Calculated properties

formula & symmetry & case & functional & workfunction [eV] \\
\hline
TiVInC & P6$_{3}$mc, hexagonal & (11$\bar{2}$0) slab, d$_{slab}$ = 7.6 Å & PBEsol & 3.7 \\
SrPt2SnAs & P21/m & (010) surface, 6.7 Å film & rMS-RPBEl & 3.7 \\